First-principles data

Crystal, Symmetry, Theory, avg. distance from Te to its 5 NNs [Å]
V9Te2Se6, P1, PBEsol, 2.660
Y2P2TeSe, P-1, PBEsol, 3.013